{"formula": "Ba2O6PbTi", "sg": "#123", "xc": "MACE-MPA-0+D3(BJ) (machine-learned potential)", "G_Hill [GPa]": 78.09, "VRH-averaged elastic modulus E [GPa]": 197.4, "elastic stiffness c11 [GPa]": 248.6, "elastic stiffness c12 [GPa]": 87.23, "elastic stiffness c13 [GPa]": 85.62, "elastic stiffness c33 [GPa]": 239.9}